Calculated properties

crystal & symmetry & case & method & remark & result \\
\hline
HfSiO4 & I41/amd & Al on Si's site next to N on O's site, charge +1, spin 1/2, about C1 symmetry, nucleus: Hf with 7 O at 2.01 to 2.43 Å and 1 N at 2.15 Å, 2.15 Å from the atom with the most spin & PBEsol on HSE06 geometries & this charge is never the stable one; the isotropic part lacks core polarization & ¹⁷⁷Hf isotropic hyperfine parameter a_iso -12.2 MHz; ¹⁷⁷Hf anisotropic hyperfine parameter b (A∥ = a + 2b) -0.60 MHz \\
rutile O2Ti & - & Ti-site Ir (Ir_{Ti}), charge 0, spin 1/2, about C2h symmetry, nucleus: Ir with 6 O at 1.96 to 2.02 Å, part of the defect and with the most spin & PBEsol on HSE06 geometries & - & Voronoi spin population of the atom 0.527 electrons \\
HfO2 in the tetragonal P42/nmc phase with 6.25% yttrium and 6.25% vanadium substitution on the cation sublattice & - & fully relaxed, single Hf28Y2V2O64 SQS & PBEsol & not checked against measurements; the tetragonal cell is distorted, and is tetragonal only on average & shortest cell edge in the pseudocubic setting 5.058 Å; median of the three pseudocubic lattice parameters 5.075 Å; largest pseudocubic lattice parameter 5.190 Å \\
gaseous C2F5 & - & name: pentafluoroethyl radical & G0W0@ωB97X-D3(BJ)//ωB97X-D3(BJ) & not checked against measurements & electron binding energy of occupied level 1, numbered downward from the highest with degenerate levels taken together 10.9 eV; electron binding energy of occupied level 2, numbered downward from the highest with degenerate levels taken together 15.0 eV; electron binding energy of occupied level 3, numbered downward from the highest with degenerate levels taken together 15.4 eV; electron binding energy of occupied level 4, numbered downward from the highest with degenerate levels taken together 16.0 eV; electron binding energy of occupied level 5, numbered downward from the highest with degenerate levels taken together 16.5 eV; electron binding energy of occupied level 6, numbered downward from the highest with degenerate levels taken together 17.0 eV \\
amorphous indium gallium zinc oxide with an atomic ratio of In:Ga:Zn = 3:1:2 & - & O atom (bonded to 1 In, 1 Ga and 2 Zn; 3.49 Å from the defect) at interstitial H (charge -1; as a hydroxyl; nearest metals Ga at 2.4 Å, Ga at 2.5 Å, In at 2.6 Å, In at 2.7 Å and Zn at 3.2 Å) & HSE06 on r2SCAN geometries & such values missed their lab check; a learned potential made the glass; it may ionize in a larger cell; metals trap two of the electrons, and in HSE06 such forms are almost never as stable as charge +1; the sign means little, as η is near 1 & electric quadrupole coupling constant C_Q of the O-17 nucleus -3.69 MHz \\
am-Ga2O3 & - & H atom (of a hydroxyl; nearest O at 1.009 and 1.62 Å; its O has Ga at 1.86 Å (which has 4 O), Ga at 1.95 Å (5 O)) at interstitial H (charge +1; as a hydroxyl; nearest metals Ga at 2.4 Å, Ga at 2.4 Å, Ga at 2.6 Å, Ga at 2.7 Å and Ga at 3.4 Å) & r²SCAN & such values missed their lab check, which had only other elements; a learned potential made the glass & ²H quadrupole coupling constant C_Q 0.174 MHz; asymmetry ηQ of the quadrupole coupling tensor 0.08 \\
pristine TiN (100) facet & - & surface Ti atom (bonded to H and 5 N; 0.1 Å above the adsorbate-free surface's top heavy atom; one of 2 alike) beside the adsorbed product of the step H2 → H* + H* (H2 dissociates at a bond to H), θ = 0.86 nm⁻² & r2SCAN+rVV10 & the product may have lower forms & Ti–H bond length 1.74 Å; Ti-N bond length (min) 2.12 Å; largest bond length d(Ti–N) 2.23 Å \\
amorphous InGaZnO4 & - & metal with a share of the trapped electrons at an O vacancy holding one H (charge -1; with two electrons trapped on metals) & LAK ΔSCF on r2SCAN geometries & not checked against measurements; a learned potential made the glass; some sites may ionize in a larger cell; some sites include a lasting rearrangement of the glass; most sites are probably less stable than at charge +1 & 1-standard-deviation spread of the Zn 2p XPS chemical shift over the 27 sites at which that atom is zinc 0.35 eV \\
gas-phase formation of Cu(SiCl3) and HI from CuI and SiHCl3 by silylation & - & - & r2SCAN-D4//ωB97X-D3(BJ) & not checked against measurements; the saddle lies below the separated products & enthalpy barrier at 298 K with respect to the free reactants on the singlet potential energy surface 16.8 kJ mol⁻¹ \\
indium gallium oxide (amorphous, 1 In per 5 Ga) & - & O atom (of a hydroxyl; neighbours Ga at 1.96 Å (which has 5 O), In at 2.13 Å (6 O); H at 0.989 Å; 0.99 Å from the defect) at interstitial H (charge +1; as a hydroxyl; nearest metals Ga at 2.5 Å, Ga at 2.6 Å, In at 2.7 Å, Ga at 3.2 Å and Ga at 3.4 Å), smeared by 1 eV, energy axis anchored to the peak position measured for ZnO & LAK with a full core hole on r2SCAN geometries & not checked against measurements; a learned potential made the glass; includes a lasting rearrangement of the glass & peak absorption cross section at the oxygen K edge (1st peak out of 2) 0.85 Mb; O K-edge XAS intensity at the top of peak 2 of 2 (as a cross section) 1.10 Mb \\
hydroxylated (0001) surface of wurtzite ZnO with 5.6 bridging OH groups per nm² & - & surface O atom (bonded to H and Zn, and to Si of the adsorbate; donating an H bond to O; 0.6 Å above the adsorbate-free surface's top heavy atom) beside intact adsorbed trisilylamine, θ = 0.92 nm⁻² & PBEsol ΔSCF on r2SCAN+rVV10 geometries & its lab check passed, but had no case like this; the slab has an unscreened polarization field; the slab's own field lowers the top's lines by roughly 0.2 eV against the substrate's; at best metastable, as a reacted form is lower; a bond of the surface opens & O 1s binding energy (referenced to the vacuum level of the adsorbate-free surface, calibrated to one measured line) 534.64 eV; O 1s BE shift from the substrate signal 1.12 eV \\
a free-standing (211) film of 5 cation layers cut from antipolar orthorhombic (Pbca) Hf0.5Zr0.5O2 & - & indexed on a 10.0 × 5.2 × 5.1 Å cell, Hf and Zr in alternate planes, with 4 × (O replaced by 2 F) on each face per 90 Å² cell & r2SCAN+rVV10 & not checked against measurements & mean bond length of F bound to 1 cation (at the face with the lower vacuum level) 1.91 Å; mean Bader charge of F bound to 1 cation (at the face with the lower vacuum level) -0.69 e; ⟨dM–F⟩ for μ_2-F at the lower-E_vac surface 2.15 Å; average Bader charge of F bonded to 2 cations at the surface with the lower vacuum level -0.76 e; ⟨dM–F⟩ for μ_3-F at the lower-E_vac surface 2.30 Å; average Bader charge of F bonded to 3 cations at the surface with the lower vacuum level -0.80 e \\